Computed values

r2SCAN predicts that Mg4La4N4SO3 (Cm, No. 8) (+3% isotropic strain within the (001) plane) has a cell volume per atom of 17.7 Å^3/atom. LDA gives CIN (R3m, No. 160) (remark: doubtful) an electron effective mass m* of 0.78 m_e. r2SCAN gives NaBaVF6 (P312, No. 149) (under biaxial strain of +1% in the (0001) plane, other dimensions fixed) a total magnetic moment per atom of 0.22 Bohr magnetons per atom. r2SCAN+D3(BJ) predicts that ErSeBr (Pmmn, No. 59) (remark: not the ground state; doubtful) has a harmonic average of the effective mass of holes over crystal directions of 0.592 m_e. B1WC predicts that Rb2NaSbO4 (I-4, No. 82) has a cell volume per atom of 19.6 Å^3/atom. LDA predicts that CdAl7 (Fm-3m, No. 225) (remark: doubtful) has a N(E) within ~0.2 eV of E_F of 0.354 states/eV per atom. HSE06 predicts that Y2C3N6 (C2/m, No. 12) (under uniaxial strain of +1% in the [010] direction) has a cell volume per atom of 12.8 Å^3/atom. PET-OMat-S (machine-learned potential) gives Sn2ZnBi2 (I4/mmm) a cell volume per atom of 29.9 Å^3/atom.